First-principles data

r2SCAN predicts that Fe2GeS4 in No. 121 has a formation energy of -0.34 eV/atom. r2SCAN+U predicts that V6MnO7 in No. 164 has a density of 5.26 g/cm³, an energy above competing phases of 67 meV/atom and a states at Fermi level of 0.22 per eV per atom. r2SCAN+rVV10 predicts that Ba2SbBr in No. 166 has a density of 4.76 g/cm³, an energy above competing phases of 29 meV/atom and a cohesive energy of 3.98 eV/atom. r2SCAN+U predicts that VCrMgO4 in No. 74 has a largest atomic moment of 2.44 μB, a magnetisation of 0.16 T and a lead of parallel spins over the best other order of -33 meV per magnetic atom. PBE gives LiSrO6 in No. 200 a density of 3.39 g/cm³, an energy above competing phases of 121 meV/atom, a cohesive energy of 3.68 eV/atom and a states at Fermi level of 0.69 per eV per atom. HSE06 predicts that CoBaO2 in No. 152 has a calculated band gap of 2.62 eV. r2SCAN gives K3LuF6 in Fm-3m a density of 3.49 g/cm³, an energy above competing phases of 84 meV/atom and a cohesive energy of 4.71 eV/atom. r2SCANh predicts that tetragonal BiOBr in No. 129 has a magnetic moment of 0.00 μB/atom. DD-r2SCANH gives Li(NH3)Cl in P21 a calculated band gap of 8.92 eV. r2SCAN+rVV10 gives Mn4Ba2SbP3 in No. 99 a magnetic moment of 0.00 μB/atom. r2SCAN predicts that CdPbNa2S4 in No. 82 has a volume of 27.6 Å³/atom. r2SCAN predicts that Nb2FeSi2 in C2/m has a density of 6.91 g/cm³, an energy above competing phases of 48 meV/atom, a cohesive energy of 5.93 eV/atom and a states at Fermi level of 0.50 per eV per atom. the Bethe-Salpeter equation (on r2SCAN's bands) gives HgCs2OBr2 in No. 12 (gap: HSE06) a binding energy of the lowest singlet exciton by the Bethe-Salpeter equation of 1.245 eV, a height of the first bright exciton above the lowest singlet of 808 meV, a total oscillator strength of the first bright exciton of 0.65 per nm³, a best-polarised oscillator strength of the first bright exciton of 1.9 per nm³ and a height of the lowest singlet exciton above the lowest triplet of 435.7 meV. PBE gives chalcopyrite LiGaTe2 in I-42d a density of 4.48 g/cm³, an energy above competing phases of -29 meV/atom and a cohesive energy of 2.90 eV/atom. r2SCAN predicts that Ru2CaO6 in No. 31 has a largest atomic moment of 1.24 μB, a magnetisation of 0.00 T and a lead of parallel spins over the best other order of -151 meV per magnetic atom. r2SCAN+rVV10 gives NbCsTe3 in No. 20 (treated as non-magnetic) a density of 5.70 g/cm³, a cohesive energy of 3.81 eV/atom and a states at Fermi level of 0.24 per eV per atom. r2SCAN predicts that CoNbGe in No. 129 has a magnetic moment of 0.00 μB/atom. r2SCAN gives IrV5Si2 in No. 6 a magnetic moment of 0.00 μB/atom. r2SCAN gives AlGaFe6 in No. 123 a largest atomic moment of 2.59 μB, a magnetisation of 1.75 T, a size of the spin polarisation at Fermi level of 46 % and a lead of parallel spins over the best other order of 147 meV per magnetic atom. r2SCAN+U gives CuCeCs2F6 in No. 225 a volume of 18.9 Å³/atom. r2SCAN gives PdHfGe in No. 62 a centre of the filled Pd d states of -3.93 eV. r2SCAN predicts that BaZn2 in P6/mmm has a magnetic moment of 0.00 μB/atom. HSE06 gives Ba2SbAs in No. 157 a calculated band gap of 0.75 eV. PBEsol+DMFT at 600 K gives FeTe in I-4m2 (double counting: following, kelvin: 600) a magnetic ions' share of the states at the poorer edge of that gap of 82 %. strained cells' stresses (r2SCAN+rVV10) predicts that ZnCsAs in No. 194 (temperature: 300, carriers: electrons, doping: 19) has a longitudinal modulus, as AMSET was given it of 68 GPa. HSE06 predicts that TlSe-type InTlTe2 has a formation energy of -0.47 eV/atom. HSE06 predicts that VSr3N3 in No. 63 has a calculated least direct gap of 2.25 eV. r2SCAN gives InSr2Li in No. 225 (remark: the magnetic order is undecided) a largest atomic moment of 0.12 μB, a magnetisation of 0.01 T, a size of the spin polarisation at Fermi level of 51 % and a lead of parallel spins over the best other order of 1 meV per magnetic atom. r2SCAN+rVV10 gives Rh2SbTe2 in P63/mmc a formation energy of -0.46 eV/atom. r2SCAN+U gives spinel Fe2ZnO4 a spin polarisation of a current along its best direction of 0.0 %, a largest altermagnetic splitting of 0.00 eV, a mean altermagnetic splitting of 0.000 eV and a lead of the best altermagnetic order over the best other of -14.8 meV per magnetic atom. r2SCAN gives Pd2SmP2 in No. 139 (remark: 4f levels left out) a calculated band gap of 0.00 eV. r2SCAN predicts that OsLi3O4 in No. 14 has a largest atomic moment of 1.19 μB, a magnetisation of 0.00 T and a lead of parallel spins over the best other order of -159 meV per magnetic atom.